Calculated properties

formula  system  method  remark  ΔE_elec of reaction [eV]  reaction free energy at 200 °C with each gas at 1 bar [eV]  reaction free energy at 300 °C with each gas at 1 bar [eV]  reaction free energy at 400 °C with each gas at 1 bar [eV]
rhodium film growth reaction RhF6(g) + 3 Zn(C2H5)2(g) → Rh(s) + 3 ZnF2(g) + 3 C2H4(g) + 3 C2H6(g)  -  optB88-vdW//rev-vdW-DF2  this method missed its lab check, putting depositions too far uphill  -8.05  -11.38  -12.04  -12.68
the reaction Sc(MeCp)3(g) + 1/3 Si3H8(g) → ScSi(s) + 3 cyclo[C(CH2)CHCHCHCH](g) + 17/6 H2(g)  -  r2SCAN+rVV10//rev-vdW-DF2  this method missed its lab check, putting depositions too far uphill  6.05  2.62  2.03  1.43
TiSi2(s) deposition via Ti(N(CH3)2)4(g) + 2 SiH2Cl2(g) → TiSi2(s) + 2 HN(CH3)2(g) + 2 CH3NCH2(g) + 4 HCl(g)  -  rev-vdW-DF2  this method missed its lab check, putting depositions too far uphill  5.29  1.86  1.20  0.53
reaction Pt(CH3)2(CO)2(g) + chd(g) → Pt(s) + C6H6(g) + 2 CO(g) + 2 CH4(g)  chd: 1,3-cyclohexadiene  optB88-vdW//rev-vdW-DF2  this method missed its lab check, putting depositions too far uphill  -1.03  -2.91  -3.27  -3.61
reaction 11/3 Al(CH3CH(CH2)CH3)3(g) + 1/2 [NiCl2]2(g) → NiAl3(s) + 2/3 AlCl3(g) + 11 CH3C(CH2)CH3(g) + 11/2 H2(g)  -  optB88-vdW//rev-vdW-DF2  this method missed its lab check, putting depositions too far uphill  3.51  -6.98  -8.83  -10.69
reaction Hf(CH3O)(MeCp)2(CH3)(g) + SiH3CH3(g) → HfSi(s) + 2 cyclo[C(CH2)CHCHCHCH](g) + HCHO(g) + 2 H2(g) + 2 CH4(g)  -  RPBE//rev-vdW-DF2  this method missed its lab check, putting depositions too far uphill  3.67  0.07  -0.59  -1.24
the reaction Ru(dmpd)2(g) + 7/3 H2O(g) → Ru(s) + 11/6 Hdmpd(g) + 7/6 CO2(g) + 7/3 H2(g)  Hdmpd: 2,4-dimethyl-1,3-pentadiene, dmpd: 2,4-dimethylpentadienyl  optB88-vdW//rev-vdW-DF2  this method missed its lab check, putting depositions too far uphill  -0.12  -2.11  -2.44  -2.77
reaction Ir(C2H4)2(acac)(g) + 1.528 B2H6(g) → Ir(s) + 1/2 Hacac(g) + 11/6 CH3CHCH2(g) + CO(g) + 55/18 BH3(g)  Hacac: acetylacetone (enol), acac: acetylacetonate  rev-vdW-DF2  this method missed its lab check, putting depositions too far uphill  3.20  -0.25  -0.88  -1.51
reaction Mo(CH2CHCH2)Cp(CO)2(g) + 7 N2H4(g) → Mo(s) + CH3CHCH2(g) + 5 HCN(g) + 2 CO(g) + 9 NH3(g)  -  rev-vdW-DF2  this method missed its lab check, putting depositions too far uphill  -1.38  -9.04  -10.45  -11.86
reaction Ni(acac)2(g) + 4/3 Al(CH3)3(g) → Ni(s) + 4/3 Al(acac)(CH3)2(g) + 2/3 CH3C(CH2)OH(g) + 7/6 C2H4(g) + 1/3 CO2(g)  acac: acetylacetonate  optB88-vdW//rev-vdW-DF2  this method missed its lab check, putting depositions too far uphill  -1.94  -2.71  -2.86  -3.01
reaction 1/2 [CoCl2]2(g) + 2/3 SiH3CH3(g) → Co(s) + 2/3 SiCl3CH3(g) + H2(g)  -  RPBE//rev-vdW-DF2  this method missed its lab check, putting depositions too far uphill  -1.93  -1.98  -1.98  -1.99
the reaction 5 TaI5(g) + 6 NH3(g) → Ta5N6(s) + 9 H2(g) + 25/2 I2(g)  -  rev-vdW-DF2  this method missed its lab check, putting depositions too far uphill  8.08  0.77  -0.31  -1.39